Calculated properties

Formula & Symmetry & System & Theory & Remark & Result \\
\hline
BiSb3SeTe5 & Cm & sheet, 3 layers & PBE+D3(BJ) & - & calculated band gap 0.20 eV \\
nickel ruthenium silicide (NiRu3Si8) & #221 & - & r2SCAN & doubtful: it includes the strain energy of another functional's geometry & energy of mixing from NiSi2 and RuSi2 in the Fm-3m structure -47.26 meV/atom \\